First-principles data

NbPdSi (Pnma), silver-on-palladium substitution, substitution level 1/8
functional: r2SCAN
lattice constant a: 6.479 Å
lattice constant b: 3.742 Å
lattice constant c: 7.511 Å
mean distance from the doped site to its 4 nearest neighbours: 2.499 Å
change in volume per atom: 0.768 %